W$_2$TaTiN$_4$ [P3m1, No. 156]
functional: PET-OMAD-S (machine-learned potential)
remark: without LO-TO splitting
top zone-centre optical mode: 712 cm-1

Sn2SSe [R-3m]
functional: DFT (PBE)
density: 5.483 g/cm^3
average nearest-neighbor distance: 2.957 angstrom
a: 4.211 angstrom
unit cell dimension c: 20.61 angstrom
average Sn-site bond length (6 nearest neighbors): 2.977 angstrom